{"compound": "monoclinic C2OTi3", "space_group": "#12", "method": "r²SCAN", "elastic constant (C11) [GPa]": 477, "elastic constant (C12) [GPa]": 133, "elastic constant (C13) [GPa]": 132, "elastic constant (C22) [GPa]": 490, "elastic constant (C23) [GPa]": 138, "elastic constant (C33) [GPa]": 475}
{"compound": "tetragonal FeHgNpO6", "space_group": "#102", "method": "r2SCAN+U shifted to the HSE06 gap", "refractive index at 589 nm (across c)": 2.92, "refractive index at 589 nm (along c)": 2.85}
{"compound": "Sr2PdRhO6", "space_group": "C2/m", "method": "r²SCAN", "states at the Fermi level per eV per atom of its element (Sr 4d)": 0.040, "states at the Fermi level per eV per atom of its element (Pd 4d)": 0.43, "states at the Fermi level per eV per atom of its element (Rh 4d)": 0.37, "states at the Fermi level per eV per atom of its element (O 2p)": 0.16}
{"compound": "orthorhombic GaSi3V12", "space_group": "#47", "method": "r²SCAN", "elastic constant (C44) [GPa]": 68.2, "elastic constant (C55) [GPa]": 70.4, "elastic constant (C66) [GPa]": 71.0}